Calculated properties

Calculations on Al3SbO7 (space group R3m) with hybrid DFT (HSE06) yield an electron effective mass of 0.51 mₑ.
Experimentally, unstrained CaO (phase not stated) has an electron mass of 0.68 m_e (700 to 800 K, polaron, Hall mobility). With GLLB-SC, we obtain for rock-salt CaO (space group Fm-3m) (-2.4% biaxial strain in the (110) plane) an electron effective mass of 0.62 mₑ.
Calculations on CdI2-type SiS2 (space group P-3m1) with HSE06+D3 yield an electron effective mass of 0.38 mₑ.
With v2-sregTM, we obtain for C12H12O4 (space group C2/m) (at 4.5 GPa) (remark: doubtful) an electron effective mass of 5.22 mₑ.
Calculations on xenon (Xe) (space group Fm-3m) with TASK yield an electron effective mass of 0.46 mₑ.
Calculations on rosiaite (lead metaantimonate) (-0.75% uniaxial strain along [1-100]) with DFT (PBEsol) yield an electron effective mass of 0.40 mₑ.
With DFT (PBEsol), we obtain for MgCu2TiTe4 (space group I-42m) (remark: doubtful) an electron effective mass of 0.57 mₑ.
With HSE06+D3, we obtain for C18H12N4 (space group P-1) (at 2 GPa) an electron effective mass of 0.93 mₑ.